Simulation summary

bare TiN(100) surface, reaction InMe3 → C3H8In* + H* (by C-H scission, with the H going to the surface's N; InMe3 = trimethylindium), 1.16 nm² cell by rev-vdW-DF2//r2SCAN+rVV10 (remark: r2SCAN+rVV10 missed its lab check on barriers) => barrier height measured from the adsorbed state 1.25 eV, transition-state energy referenced to the reactants at infinite separation 0.12 eV
Al0.67Sc0.33N (wurtzite), Ti content 12.5% of cation sites, compensating cation vacancies 4.17% of cation sites, stress-free, one quasi-random Al24Sc16Ti6N48 cell by HSE06 (remark: the same calculation in r2SCAN+rVV10 missed its lab check) => basal-plane high-frequency permittivity ε∞,11, 3 ∥ c 5.20, ε∞,∥ 5.56